Computed values

1. V2W3CN4 [Amm2, orthorhombic], oxygen-for-nitrogen substitution (site 3 of 4), 1 of 20 replaced: HISS (remark: doubtful: the average over energy may be far from the value at the Fermi level itself, and can even change the other way) DOS near EF (about ±0.4 eV) 0.322 states/eV per atom
2. TaNb2Si6 [C222, orthorhombic], (001)-oriented surface, 6.6 Å thick: DFT-r2SCAN E_surf 2.36 J/m2
3. Ca4MgAg5 [P4/mmm, tetragonal], cadmium-for-magnesium substitution, 1 of 4 replaced: DFT-r2SCAN substitutional energy 0.10 eV
4. Ni2PtF8, (001)-oriented film, approximately 8 Å thick, indexed in the ordered unit cell, with H on the outermost F sites: DFT-PBEsol magnetic moment per atom 0.36 μB per atom
5. Rh5Al, (101) film, about 11 Å thick ({331} on the underlying cubic axes), with Cu for the outermost Rh: DFT-HSE06 vacuum work function 4.47 eV
6. scheelite-type strontium tungstate, hafnium-for-tungsten substitution, 25% Hf doping: DD-r2SCANH (remark: doubtful: the cells may differ in a second way, such as a distortion that only some of them made, so their differences needn't come from the stated change) calculated largest energy gap near the Fermi level 3.718 eV, calculated E_LUMO − E_HOMO 3.718 eV, maximum local spin moment 0.851 Bohr magnetons
7. Ba2MgPd4Sb3 [P-4m2, tetragonal], neutral palladium-on-antimony antisite defect (4-fold site), 30 atoms per supercell: HISS DOS near EF (about ±0.4 eV) 0.397 states/eV per atom
8. ordered Nb0.75Ta0.25 [Fmmm, orthorhombic]: DFT-PBEsol DOS near EF (about ±0.4 eV) 1.379 states/eV per atom
9. Cr3OsS4 [P-1, triclinic]: MACE-MPA-0 (machine-learned potential) Debye temperature from elastic constants 361.0 K
10. SrMgInAl2 [Imm2, orthorhombic], barium-for-strontium substitution, 1 of 9 replaced: DFT-r2SCAN DOS near EF (about ±0.4 eV) 0.273 states/eV per atom
11. Mn2Fe [C2/c, monoclinic], (001)-oriented surface, 9.8 Å thick: vdW-DF-cx (remark: doubtful: it includes the strain energy of another functional's geometry) E_surf 3.55 J/m2
12. AlSeO4F [P-1, triclinic], neutral fluorine vacancy, 28 atoms per supercell: DFT-HSE06 mean outward displacement of first-shell atoms from the defect site 0.197 angstrom
13. In2Ga6N7As [P3m1, trigonal], neutral nitrogen vacancy (site 4 of 7), 48 atoms per supercell: DFT-HSE06 (remark: doubtful) net spin magnetization integrated over the cell 0.500 Bohr magnetons, maximum local spin moment 0.053 Bohr magnetons
14. NbWCo4 [F-43m, cubic]: RPA@PBEsol (remark: doubtful: it includes the strain energy of another functional's geometry) E_mix (ref. NbCo2 and WCo2, both Fd-3m) 11.13 meV per atom
15. ZrNi4P2 [P42/mnm, tetragonal], (001)-oriented surface, 5.3 Å thick: DFT-r2SCAN DOS near EF (about ±0.2 eV) 0.783 states/eV per atom
16. ordered Mg0.5Cd0.5S0.75Te0.25 [P3m1, trigonal], phosphorus-for-tellurium substitution, 1 of 4 replaced: r2SCAN+rVV10 substitutional energy 1.01 eV
17. TaIrAl [P-62m, hexagonal]: MVS DOS near EF (about ±0.2 eV) 0.348 states/eV per atom
18. Ti3NbMn4 [Pmmm, orthorhombic], tantalum-for-titanium substitution (14-fold site), 1 of 12 replaced: r2SCAN+SOC substitutional energy -0.25 eV
19. ScAgW2O8 [I-4m2, tetragonal]: B3PW91 calculated band gap Eg 3.37 eV
20. MgZrCo2 [Fm-3m, cubic]: EAM (force field) (remark: without LO-TO splitting) highest Γ-point phonon frequency 354 1/cm
21. YPd2Ga [Pnma, orthorhombic], (100)-oriented surface, 10.9 Å thick: HISS DOS near EF (about ±0.2 eV) 0.468 states/eV per atom
22. TiMnO4 [I-4m2, tetragonal], iron-for-manganese substitution, 1 of 5 replaced: PBEsol+SOC net spin magnetization integrated over the cell 15.96 Bohr magnetons, maximum local spin moment 3.032 Bohr magnetons, maximum absolute site-resolved orbital moment m_orb 0.024 Bohr magnetons
23. Pt2SnBi [P-6m2, hexagonal], (11-20)-oriented surface, 4.2 Å thick: optB86b-vdW (remark: doubtful) DOS near EF (about ±0.2 eV) 0.310 states/eV per atom
24. CuFeI4 [C2]: DFT-PBEsol maximum local spin moment 3.438 Bohr magnetons